| crystal | symmetry | method | result |
|---|---|---|---|
| Mn$_4$Al$_3$ | C2/m | DFT-r2SCAN | Drude plasma frequency 3.05 eV; rms band velocity at the Fermi level 2.56 ×10⁵ m/s; ρ·λ 15.1 ×10⁻¹⁶ Ω m²; smallest intraband plasma frequency 2.27 eV; largest principal plasma frequency 3.72 eV; figure of merit ρλ along the optimal transport axis 10.2 ×10⁻¹⁶ Ω m² |
| LaBi$_2$Cu$_2$O$_4$Te$_2$ | I4/mmm | r2SCAN+rVV10 | Drude plasma frequency 2.51 eV; rms band velocity at the Fermi level 5.00 ×10⁵ m/s; ρ·λ 40.8 ×10⁻¹⁶ Ω m²; smallest intraband plasma frequency 0.39 eV; largest principal plasma frequency 3.07 eV; figure of merit ρλ along the optimal transport axis 27.5 ×10⁻¹⁶ Ω m² |
| TiV2Re3 | P4/mmm | DFT-r2SCAN | Drude plasma frequency 5.75 eV; rms band velocity at the Fermi level 6.22 ×10⁵ m/s; ρ·λ 9.90 ×10⁻¹⁶ Ω m²; smallest intraband plasma frequency 5.39 eV; largest principal plasma frequency 5.92 eV; figure of merit ρλ along the optimal transport axis 9.56 ×10⁻¹⁶ Ω m² |
| Ca$_3$Ni$_4$Zn$_4$ | I-43m | DFT-r2SCAN | Drude plasma frequency 3.24 eV; rms band velocity at the Fermi level 3.00 ×10⁵ m/s; ρ·λ 16.8 ×10⁻¹⁶ Ω m² |
| Pd$_2$PtB | Pmmn | DFT-r2SCAN | Drude plasma frequency 5.67 eV; rms band velocity at the Fermi level 6.69 ×10⁵ m/s; ρ·λ 11.0 ×10⁻¹⁶ Ω m²; smallest intraband plasma frequency 4.90 eV; largest principal plasma frequency 6.32 eV; figure of merit ρλ along the optimal transport axis 9.57 ×10⁻¹⁶ Ω m² |
| cubic Laves phase HfNi$_2$ | - | DFT-r2SCAN | Drude plasma frequency 3.11 eV; rms band velocity at the Fermi level 2.96 ×10⁵ m/s; ρ·λ 15.7 ×10⁻¹⁶ Ω m² |
| Cu$_4$Si | Imma | DFT-r2SCAN | Drude plasma frequency 6.61 eV; rms band velocity at the Fermi level 8.50 ×10⁵ m/s; ρ·λ 10.2 ×10⁻¹⁶ Ω m²; smallest intraband plasma frequency 6.08 eV; largest principal plasma frequency 7.06 eV; figure of merit ρλ along the optimal transport axis 8.96 ×10⁻¹⁶ Ω m² |
| La$_2$RhSi | P2$_1$/m | DFT-r2SCAN | Drude plasma frequency 2.50 eV; rms band velocity at the Fermi level 2.86 ×10⁵ m/s; ρ·λ 24.2 ×10⁻¹⁶ Ω m²; smallest intraband plasma frequency 2.00 eV; largest principal plasma frequency 2.78 eV; figure of merit ρλ along the optimal transport axis 20.1 ×10⁻¹⁶ Ω m² |
| VFe$_5$Si$_4$ | P4/mmm | DFT-r2SCAN | Drude plasma frequency 3.02 eV; rms band velocity at the Fermi level 3.37 ×10⁵ m/s; ρ·λ 20.6 ×10⁻¹⁶ Ω m²; smallest intraband plasma frequency 1.89 eV; largest principal plasma frequency 3.45 eV; figure of merit ρλ along the optimal transport axis 16.0 ×10⁻¹⁶ Ω m² |
| Hf$_2$TiTe$_4$ | C2/m | r2SCAN+rVV10 | Drude plasma frequency 2.05 eV; rms band velocity at the Fermi level 2.68 ×10⁵ m/s; ρ·λ 35.1 ×10⁻¹⁶ Ω m²; smallest intraband plasma frequency 1.45 eV; largest principal plasma frequency 2.31 eV; figure of merit ρλ along the optimal transport axis 26.5 ×10⁻¹⁶ Ω m² |
| Rb$_4$NaHg$_3$F$_{12}$ | Im-3m | DFT-r2SCAN | Drude plasma frequency 1.27 eV; rms band velocity at the Fermi level 2.10 ×10⁵ m/s; ρ·λ 68.5 ×10⁻¹⁶ Ω m²; current spin polarisation P -99 % |
| YCu$_4$Ag | F-43m | DFT-r2SCAN | Drude plasma frequency 3.66 eV; rms band velocity at the Fermi level 3.47 ×10⁵ m/s; ρ·λ 15.1 ×10⁻¹⁶ Ω m² |
| Fe$_5$Zn$_2$Al | I4/mmm | DFT-r2SCAN | Drude plasma frequency 4.70 eV; rms band velocity at the Fermi level 4.99 ×10⁵ m/s; ρ·λ 14.0 ×10⁻¹⁶ Ω m²; smallest intraband plasma frequency 4.66 eV; largest principal plasma frequency 4.71 eV; figure of merit ρλ along the optimal transport axis 13.8 ×10⁻¹⁶ Ω m² |
| ScPt$_2$Ge | P6$_3$/mmc | DFT-r2SCAN | Drude plasma frequency 4.42 eV; rms band velocity at the Fermi level 6.14 ×10⁵ m/s; ρ·λ 16.7 ×10⁻¹⁶ Ω m²; smallest intraband plasma frequency 2.28 eV; largest principal plasma frequency 5.16 eV; figure of merit ρλ along the optimal transport axis 12.5 ×10⁻¹⁶ Ω m² |
| Ca$_2$ZnGa | Amm2 | DFT-r2SCAN | Drude plasma frequency 3.81 eV; rms band velocity at the Fermi level 4.96 ×10⁵ m/s; ρ·λ 18.4 ×10⁻¹⁶ Ω m²; smallest intraband plasma frequency 2.47 eV; largest principal plasma frequency 5.13 eV; figure of merit ρλ along the optimal transport axis 11.4 ×10⁻¹⁶ Ω m² |
| Ba$_3$Pt$_2$Bi$_7$ | P2/m | r2SCAN+rVV10 | Drude plasma frequency 3.09 eV; rms band velocity at the Fermi level 4.88 ×10⁵ m/s; ρ·λ 26.6 ×10⁻¹⁶ Ω m²; smallest intraband plasma frequency 2.48 eV; largest principal plasma frequency 3.36 eV; figure of merit ρλ along the optimal transport axis 22.8 ×10⁻¹⁶ Ω m² |
| ZrCo$_6$Al$_5$ | Cmmm | DFT-r2SCAN | Drude plasma frequency 3.71 eV; rms band velocity at the Fermi level 5.08 ×10⁵ m/s; ρ·λ 18.6 ×10⁻¹⁶ Ω m²; smallest intraband plasma frequency 2.18 eV; largest principal plasma frequency 4.43 eV; figure of merit ρλ along the optimal transport axis 13.0 ×10⁻¹⁶ Ω m² |
| Mg$_4$Cu$_2$In$_3$ | C2/m | DFT-r2SCAN | Drude plasma frequency 6.24 eV; rms band velocity at the Fermi level 10.1 ×10⁵ m/s; ρ·λ 13.3 ×10⁻¹⁶ Ω m²; smallest intraband plasma frequency 5.39 eV; largest principal plasma frequency 6.67 eV; figure of merit ρλ along the optimal transport axis 11.5 ×10⁻¹⁶ Ω m² |
| LaCo$_9$Si$_4$ | I4/mcm | DFT-r2SCAN | Drude plasma frequency 2.25 eV; rms band velocity at the Fermi level 2.53 ×10⁵ m/s; ρ·λ 28.4 ×10⁻¹⁶ Ω m²; smallest intraband plasma frequency 2.21 eV; largest principal plasma frequency 2.34 eV; figure of merit ρλ along the optimal transport axis 26.2 ×10⁻¹⁶ Ω m² |
| BaMg3Zn2 | P6/mmm | DFT-r2SCAN | Drude plasma frequency 3.31 eV; rms band velocity at the Fermi level 4.79 ×10⁵ m/s; ρ·λ 23.8 ×10⁻¹⁶ Ω m²; smallest intraband plasma frequency 2.72 eV; largest principal plasma frequency 4.24 eV; figure of merit ρλ along the optimal transport axis 15.2 ×10⁻¹⁶ Ω m² |
| Hf$_3$Au$_2$In$_3$ | P-62m | DFT-r2SCAN | Drude plasma frequency 3.15 eV; rms band velocity at the Fermi level 3.79 ×10⁵ m/s; ρ·λ 20.1 ×10⁻¹⁶ Ω m²; smallest intraband plasma frequency 2.56 eV; largest principal plasma frequency 4.08 eV; figure of merit ρλ along the optimal transport axis 11.9 ×10⁻¹⁶ Ω m² |
| BaZn2 | C2/c | DFT-r2SCAN | Drude plasma frequency 3.52 eV; rms band velocity at the Fermi level 4.80 ×10⁵ m/s; ρ·λ 22.0 ×10⁻¹⁶ Ω m²; smallest intraband plasma frequency 3.27 eV; largest principal plasma frequency 3.90 eV; figure of merit ρλ along the optimal transport axis 18.3 ×10⁻¹⁶ Ω m² |
| Zr$_2$IrPt | Amm2 | DFT-r2SCAN | Drude plasma frequency 4.49 eV; rms band velocity at the Fermi level 4.43 ×10⁵ m/s; ρ·λ 11.7 ×10⁻¹⁶ Ω m²; smallest intraband plasma frequency 3.78 eV; largest principal plasma frequency 4.90 eV; figure of merit ρλ along the optimal transport axis 9.87 ×10⁻¹⁶ Ω m² |
| Zr$_3$PdPt$_2$Zn$_3$ | P-62m | DFT-r2SCAN | Drude plasma frequency 3.76 eV; rms band velocity at the Fermi level 4.05 ×10⁵ m/s; ρ·λ 15.0 ×10⁻¹⁶ Ω m²; smallest intraband plasma frequency 3.02 eV; largest principal plasma frequency 4.92 eV; figure of merit ρλ along the optimal transport axis 9.81 ×10⁻¹⁶ Ω m² |
| Ru$_2$InSi | P4/mmm | DFT-r2SCAN | Drude plasma frequency 5.60 eV; rms band velocity at the Fermi level 5.70 ×10⁵ m/s; ρ·λ 11.4 ×10⁻¹⁶ Ω m²; smallest intraband plasma frequency 4.51 eV; largest principal plasma frequency 6.08 eV; figure of merit ρλ along the optimal transport axis 9.85 ×10⁻¹⁶ Ω m² |
| MgCrV$_3$S$_8$ | R3m | DFT-r2SCAN | Drude plasma frequency 0.89 eV; rms band velocity at the Fermi level 1.11 ×10⁵ m/s; ρ·λ 72.2 ×10⁻¹⁶ Ω m²; smallest intraband plasma frequency 0.70 eV; largest principal plasma frequency 1.18 eV; figure of merit ρλ along the optimal transport axis 45.6 ×10⁻¹⁶ Ω m² |
| CaSc2Zn6 | P6/mmm | DFT-r2SCAN | Drude plasma frequency 4.36 eV; rms band velocity at the Fermi level 5.04 ×10⁵ m/s; ρ·λ 14.5 ×10⁻¹⁶ Ω m²; smallest intraband plasma frequency 3.01 eV; largest principal plasma frequency 6.23 eV; figure of merit ρλ along the optimal transport axis 8.01 ×10⁻¹⁶ Ω m² |
| In2GaSn3 | Cmmm | DFT-r2SCAN | Drude plasma frequency 8.71 eV; rms band velocity at the Fermi level 12.6 ×10⁵ m/s; ρ·λ 8.64 ×10⁻¹⁶ Ω m²; smallest intraband plasma frequency 7.58 eV; largest principal plasma frequency 9.50 eV; figure of merit ρλ along the optimal transport axis 7.27 ×10⁻¹⁶ Ω m² |
| Zr$_2$Pd$_3$Zn | P4mm | DFT-r2SCAN | Drude plasma frequency 3.53 eV; rms band velocity at the Fermi level 4.05 ×10⁵ m/s; ρ·λ 17.9 ×10⁻¹⁶ Ω m²; smallest intraband plasma frequency 2.87 eV; largest principal plasma frequency 3.82 eV; figure of merit ρλ along the optimal transport axis 15.6 ×10⁻¹⁶ Ω m² |
| Ag$_5$Zn | P4/mmm | DFT-r2SCAN | Drude plasma frequency 8.48 eV; rms band velocity at the Fermi level 13.3 ×10⁵ m/s; ρ·λ 9.46 ×10⁻¹⁶ Ω m²; smallest intraband plasma frequency 8.32 eV; largest principal plasma frequency 8.80 eV; figure of merit ρλ along the optimal transport axis 9.37 ×10⁻¹⁶ Ω m² |
| ScHfSb | I4/mmm | DFT-r2SCAN | Drude plasma frequency 3.55 eV; rms band velocity at the Fermi level 3.42 ×10⁵ m/s; ρ·λ 14.6 ×10⁻¹⁶ Ω m²; smallest intraband plasma frequency 2.85 eV; largest principal plasma frequency 3.85 eV; figure of merit ρλ along the optimal transport axis 12.7 ×10⁻¹⁶ Ω m² |
| NaBaAs$_2$ | Pnma | r2SCAN+rVV10 | Drude plasma frequency 3.87 eV; rms band velocity at the Fermi level 8.26 ×10⁵ m/s; ρ·λ 33.3 ×10⁻¹⁶ Ω m²; smallest intraband plasma frequency 0.76 eV; largest principal plasma frequency 6.59 eV; figure of merit ρλ along the optimal transport axis 12.4 ×10⁻¹⁶ Ω m² |